With LDA, we obtain for Co6Ga4LiZn in I4/mmm an electronic density of states near the Fermi level (within about 0.4 eV) of 0.880 states/eV per atom.